NbLaBa₂O₆ (C2/m), +2% uniaxial strain along [100]; HSE06; calculated band gap: 4.62 eV
alpha-V2O5 (Pmmn); PBE0; calculated band gap: 4.17 eV [measured: band gap 2.2 eV]
TiSiO4 (Pmc21); HSE06; calculated band gap: 3.81 eV
AlB2-type ZrB2 (P6/mmm), -0.8% uniaxial strain along [1-100]; AM05; calculated band gap: 0.00 eV